Calculated properties

Task: estimate the LAK ΔSCF on r2SCAN geometries result for an O atom (neighbours Zn at 1.90 Å (which has 4 O), Zn at 2.00 Å (4 O), Zn at 2.02 Å (5 O), Zn at 2.10 Å (4 O); 2.6 Å from the defect) at interstitial H (charge -1; as H on metal; nearest metals Zn at 1.7 Å, Zn at 1.7 Å, Zn at 2.4 Å, Zn at 2.5 Å and Zn at 3.0 Å) in amorphous InGaZnO$_{4}$ quenched at 270 K/ps (remark: not checked against measurements; a learned potential made the glass; usually not the lowest form at this charge; without the cell's charged background, about 0.2 eV higher per unit of positive charge).
Answer: ΔBE(O 1s) relative to the O mean in the defect-free film -1.05 eV